First-principles data

Formula & System & Theory & Remark & Impurity segregation energy with respect to the substitutional position in bulk Ru (negative = attractive) [eV] \\
\hline
Ni impurity at the (10$\bar{1}$3) symmetric tilt boundary with [1$\bar{2}$10] tilt axis in hexagonal close-packed Ru & solute swapped for a Ru atom 3.6 Å from the plane of the boundary, one per 0.67 nm² of boundary area & r2SCAN & this method missed its lab check & -0.02 \\